Calculated properties

| compound | space group | case | functional | remark | result |
|---|---|---|---|---|---|
| InN (P63mc) with O on 6.25% of the N sites (2.0×10²¹ cm⁻³) | - | periodic array of neutral dopants, at the undoped r2SCAN lattice, no spin-orbit coupling | LAK on r2SCAN geometries | the same calculation in HSE06 missed its lab check | c-axis optical effective mass of the undoped host at the same electron density in the rigid-band approximation 0.532 mₑ; rigid-band optical mass m*_opt perpendicular to c of the undoped crystal at matched electron density 0.569 mₑ |
| unpassivated Si(100) reconstructed into asymmetric dimers with p(2×2) periodicity | - | band of the bend of CH bonded to two C and Hf (mixed with the C-C stretch of CH bonded to two C and Hf; antisymmetric deformation of CH3 bonded to N; the highest in wavenumber of 6 such; 2 modes per cell) at the reacting site after the step HfCp(NMe2)3 → Hf(C5H5)(NMe2)2* + NMe2*, cell covering 1.2 square nanometres | DFT-PBEsol | the product may have lower forms | intensity-weighted band center in the harmonic approximation 1429 cm-1 |
| amorphous In-Zn oxide (In:Zn = 2:1) | - | In atom (bonded to 6 O; 3.63 Å from the defect) at interstitial H (charge -1; as H on metal; nearest metals Zn at 2.0 Å, In at 2.0 Å, Zn at 2.0 Å, Zn at 2.3 Å and Zn at 3.1 Å) | DFT (r2SCAN) | not checked against measurements; a learned potential made the glass; it may ionize in a larger cell; usually not the lowest form at this charge; without the cell's charged background, about 0.2 eV higher per unit of positive charge; with the core hole its sign may differ | initial-state In 1s core-level binding energy shift relative to the In average in the defect-free film -0.78 eV; initial-state ΔBE(In 1s) vs. the same atom without the defect -0.11 eV |
| Al at the Rh(111)/α-quartz SiO2(0001) coincidence interface with O-terminated SiO2 | - | 1 solute per 0.81 nm², 13:4 surface unit cell match, twist angle 13.9°, SiO2 strain -1.5% and -1.5% | DFT (r2SCAN) | this method missed its lab check; an idealized interface, with no sites tried inside the SiO2; may depend strongly on the coverage; the host has moments that may be an artifact; the fracture surfaces are metastable; the bare oxygen-rich face may have a lower form | change in Griffith work of interfacial separation per solute atom (Rice-Wang, negative if embrittling), solute on the rhodium fracture surface 2.10 eV; change in work of separation per unit area (solute on the Rh fracture surface) 0.41 J/m^2 |
| bare (110)-oriented Mo | - | band of the C-H stretch of CH3 bonded to Mo and Si (the lower in wavenumber of 2 such; 2 modes per cell) at the reacting site before the step Cl* + SiMe3* → SiMe3Cl (earlier: SiMe3Cl dissociates at its bond to Cl), cell covering 1.1 square nanometres | DFT-PBEsol | such values missed their lab check in r2SCAN+rVV10 | intensity-weighted band center in the harmonic approximation 2425 cm-1 |
| zinc-blende Ge0.5Si0.5 | - | Re-for-Si substitution | hybrid DFT (HSE06) | unreliable, as a larger cell changes the relaxation energy greatly | relaxation energy for electron capture in charge state 0 0.12 eV |
| TiN | Fm-3m | cleavage through a sheet of W on Ti sites in the (100) plane, 2.79 W per nm² or 1 per 4 primitive cells of the plane, neutral cell, cut between atomic planes 2.12 Å apart, with Ti and N outermost on both sides | DFT (r2SCAN) | - | energy per unit area to pull the two half-crystals rigidly apart by 2.2 Å 3.366 J/m^2; unrelaxed cleavage energy at full separation 3.702 J/m^2 |
| glassy In2O3 | - | reaction In-O + CH3OH → In-OCH3 + H-O of one molecule with one In-O bond, one site picked for a low TS, d(In–O) = 2.23 Å, CN(attacked In) = 5 O, CN(leaving O) = 4 In, ∠In–O–In = 95°, 109°, 111° to the bond | r2SCAN on r2SCAN+rVV10 geometries | the same calculation in r2SCAN+rVV10 missed its lab check on reaction energies; a learned potential made the glass; other bonds change too; the search is unsure in glasses with a metal; the molecule falls apart with no barrier; includes a lasting rearrangement of the glass | energy of reaction from the separated gas molecule and glass, negative when energetically favored 2.06 eV |
| TaP | I41md | freestanding (001) thin film (t = 0.57 nm), thickness: 4 atomic layers, termination: asymmetric (Ta on top), top-side adsorbate: ordered F at 9 atoms/nm², temperature: 300 K, transport axis: in-plane <100> with the higher conductance | RPBE on rescaled r2SCAN geometries | not checked against measurements | ballistic electrical conductance per unit width with a rigid -0.2 eV shift of the Fermi level 6.10 G₀/nm; ballistic electrical conductance per unit width with a rigid -0.1 eV shift of the Fermi level 5.56 G₀/nm; ballistic electrical conductance per unit width with a rigid +0.1 eV shift of the Fermi level 5.87 G₀/nm; ballistic electrical conductance per unit width with a rigid +0.2 eV shift of the Fermi level 4.85 G₀/nm |
| initially bare Ag(111), after adsorbing 4.6 H per nm² | - | removal of one surface atom as Ag(g), 0.86 nm² cell | RPBE//r2SCAN+rVV10 | not checked against measurements; an upper bound | removal energy of the most easily removed site found, with surface species providing any ligands 2.46 eV |
| a shorted capacitor of wurtzite Al0.67Sc0.33N (0001) between Mo(110) electrodes | - | 8 cation planes thick, ordered alloy with zigzag chains of the rarer cation, bcc Mo strained to fit the film, abrupt single-domain model, with Pt in place of the metal of the electrode's first plane at its top interface | r2SCAN+rVV10 | not checked against measurements; an electrode reconstructed; such voltages were far off in lab checks, mostly with the wrong sign | Vbi at D = 0 (top electron barrier minus bottom) 0.56 V |
| interstitial O near the interface of amorphous Al2O3 on bixbyite In2O3(001) | - | 0.0 Å into the amorphous Al2O3 from interface 2, bonded to 2 Al + 1 O at charge +2, bonded to 4 In at charge -2 | hybrid DFT (HSE06) | one site in one model; not converged with the cell's size; this method missed its lab check | disproportionation energy U_eff for 2 D^q → D^(q+1) + D^(q−1), q = +1 -0.56 eV |
| pristine (101) facet of anatase TiO2 | - | surface Ti atom (bonded to 5 O, and to N of the adsorbate; 0.7 Å below the adsorbate-free surface's top heavy atom) beside the adsorbed product of the step Hf(NMe2)3* → Hf(NMe2)2* + NMe2* (earlier: Hf(NMe2)4 dissociates at its bond to NMe2), coverage = 0.86/nm2 | r2SCAN ΔSCF on r2SCAN+rVV10 geometries | its lab check passed, but had no case like this; its calibration, in a metal, may not carry over; the product may have lower forms; less sure, as electrons probably drifted into a level that the hole pulls down; less sure for a transition metal in a compound | Ti 2p3/2 binding energy (referenced to the vacuum level of the adsorbate-free surface, calibrated to one measured line) 462.83 eV |
| bare GaSb(110) | - | reaction NH2N(CH3)2(g) → NH2* + N(CH3)2* (dissociative adsorption; NH2 goes to the Sb atom and N(CH3)2 to the Ga atom) at two bonded surface atoms (bare Ga and bare Sb), cell cross-section 1.58 nm² parallel to the surface | RPBE//r2SCAN+rVV10 | not checked against measurements | adsorption energy before reaction, E(adsorbed) − E(separated) -0.44 eV; E_rxn (product vs. separated reactants) -0.33 eV |
| gas-phase reaction Sc(Me-amd)3 → Sc(CH3NC(CH3)NCH2)(Me-amd) + HMe-amd | - | HMe-amd: N,N'-dimethylacetamidine, Me-amd: N,N'-dimethylacetamidinate | transition-state theory on r2SCAN-D4//PBE0-D3(BJ) with Lindemann falloff | the same calculation in ωB97M-V missed its lab check on main-group rates; the saddle lies below the separated products; a bond opens before this saddle, over an unknown barrier | common logarithm of an upper bound to k in s⁻¹ at 300 °C, N2 bath gas at 100 Pa -7.1 |
| [Co(C4H5NO4)(H2O)3](aq) | - | octahedral, quartet, ligand bound by 1 amine N and 2 carboxyl O; ligand, in any protonation state: L-aspartate | ωB97M-V/SMD//B3LYP-D4 with 12 explicit outer waters | - | intrinsic atomic orbital charge summed over the explicit outer waters 0.05 e |
| InGaZnO4 | P2/m | W-for-In substitution, Ga and Zn ordered in rows, charge +2, spin 1/2, on the In site with 6 O at a mean 2.19 Å, about Ci symmetry, nucleus: O with 1 W at 2.01 Å, 1 Zn at 2.06 Å and 2 In at 2.22 to 2.24 Å, 2.01 Å from the atom with the most spin, mean of 2 alike | r2SCAN on HSE06 geometries | sensitive to the k-mesh; in a test radical the isotropic part was over 25% off the all-electron value | Fermi contact hyperfine coupling a_iso of ¹⁷O -10.1 MHz; anisotropic part b of the ¹⁷O hyperfine interaction (A∥ = a_iso + 2b) -4.46 MHz |
| O interstitial near the o-Hf0.5Zr0.5O2(100)/a-Al2O3 interface | - | site in a-Al2O3 at 4.4 Å from interface no. 1, coordinated by 3 Al in the 0 state and by 3 Al in the -2 state | hybrid DFT (HSE06) | one site in one model; the defect moves or rebonds away from this site; not converged with the cell's size; its depth differs with its charge; this method missed its lab check | Et − EV (0/-2, o-Hf0.5Zr0.5O2) 2.58 eV; (0/-2) charge transition level relative to the o-Hf0.5Zr0.5O2 CBM, measured downward 2.99 eV; thermodynamic charge-state transition energy (0/-2) measured from the valence band top of amorphous Al2O3 2.15 eV; E_CBM(a-Al2O3) − ε(0/-2) 3.29 eV |
| Hf0.5Zr0.5O2:Ca (Pca2₁, 6.25% cation-site substitution, 3.12% of O sites vacant for charge balance) | - | film orientation (001), biaxial strain -2%, one Hf15Zr15Ca2O62 SQS, switching path: uniform, via Pbcm, oxygen through the cation planes | DFT (LDA) | not checked against measurements | ΔEsw (switching barrier) 121.8 meV per formula unit; end-point energy difference of the switching path (final minus initial) at fixed dopant arrangement 1.4 meV per formula unit; c-axis spontaneous polarization, half the polarization change on switching 65.1 μC/cm² |
| Ir(CH2CHCH2)3(ads) → Ir(CH2CHCH2)2(CH2CCH2)(ads) + H(ads) on Ir(111) at a CH3C precoverage of 5.0 nm⁻² | - | 1.61 nm² of surface per periodic cell | optB88-vdW//rev-vdW-DF2 | the same calculation in rev-vdW-DF2 missed its lab check on clean surfaces' barriers; the barrier may be too low, as DFT didn't follow the whole path; it binds differently on the clean surface; the clean surface's cell may differ in width | change in transition-state energy from the clean surface, with both energies relative to the gas 0.68 eV |
| W(110), with half a layer of O in threefold hollows (2×1) | - | band of the torsion of CH3 bonded to N (mixed with the W-N stretch of N bonded to two C and two W; one mode per cell) at the reacting site after the step SiMe3(NMe2) → SiMe3* + NMe2*, 1.1 nm² cell | rev-vdW-DF2 | not checked against measurements; the product may have lower forms; less sure, as it couples to atoms that were held | infrared intensity I⊥ (per cell, field perpendicular to the surface plane) 0.9 km/mol |
| Ga_As near the Al2O3/As-terminated GaAs(001) interface | - | 1.5 Å into the GaAs from interface 2, the lower As-terminated (001) face of GaAs against Al2O3, at a site bonded to 1 Al + 1 As + 2 Ga | HISS | one site in one model; the same calculation in HSE06 missed its lab check | thermodynamic charge-state transition energy (-1/-2) from the valence band top of GaAs 1.04 eV |
| [TeO(C2H5NO2)(OH)2](aq) | - | seesaw, singlet, ligand bound by 1 carboxyl O, protonated at amine N; ligand, in any protonation state: glycinate | B3LYP-D4/C-PCM with no outer waters | - | harmonic wavenumber of the highest-frequency mode 3723 cm-1 |
| TiSi2 | Fddd | interstitial Ar, most stable site, Ar takes a site of Si and pushes that atom out, Ar next to 5 Ti and 10 Si, host Si displaced off the lattice sites, Ar taken from Ar gas | r2SCAN+rVV10 on rescaled r2SCAN geometries | not checked against measurements; the small cell strains the interstitial, raising its energy | solution energy E_sol excluding zero-point energy 8.36 eV; ZPE-corrected solution energy (ZPE from r2SCAN) 8.40 eV |